Calculated properties

beta-tantalum oxynitride (space group No. 14), at 300 K | DFT-r2SCAN | κ_L,a: 24 W/m·K | lattice thermal conductivity along the b axis: 25 W/m·K | lattice thermal conductivity along the c axis: 24 W/m·K
Cs2IrBr4Cl2 (space group No. 139), at 300 K | r2SCAN+rVV10 | κ_L,a: 0.59 W/m·K | lattice thermal conductivity along the b axis: 0.59 W/m·K | lattice thermal conductivity along the c axis: 0.61 W/m·K